Calculated properties

MoSeTe, 2D sheet by DFT-r2SCAN (remark: doubtful) => density of electronic states g(E) within roughly 0.2 eV on either side of the Fermi level 0.163 states/eV per atom
Pt3S2Se4 (#156), biaxially strained by +1.5% in the (0001) plane by PBE+D3(BJ) (remark: doubtful) => density of electronic states g(E) within roughly 0.2 eV on either side of the Fermi level 0.191 states/eV per atom
PbRuS4 (#65), at 2.5 GPa by DFT-PBEsol => density of electronic states g(E) within roughly 0.2 eV on either side of the Fermi level 0.914 states/eV per atom
TaReS3Se (P3m1) by rSCAN => density of electronic states g(E) within roughly 0.2 eV on either side of the Fermi level 0.676 states/eV per atom
PdNiIn3 (P3m1), -0.75% uniaxial strain along [11-20] by DFT-PBEsol => density of electronic states g(E) within roughly 0.2 eV on either side of the Fermi level 0.305 states/eV per atom, elastic strain energy 0.344 meV/atom, σ_uniaxial (tensile > 0) -0.816 GPa
HfMoN2 (#187) by DFT-PBEsol => density of electronic states g(E) within roughly 0.2 eV on either side of the Fermi level 0.283 states/eV per atom, average vF 2.383 10⁵ m/s
Cd3Se2SnTe2 (#99), ε_[110] = -1.6%, uniaxial by DFT-PBE => density of electronic states g(E) within roughly 0.2 eV on either side of the Fermi level 0.254 states/eV per atom
FMg2MoN2 (#187) by DFT-r2SCAN => density of electronic states g(E) within roughly 0.2 eV on either side of the Fermi level 0.321 states/eV per atom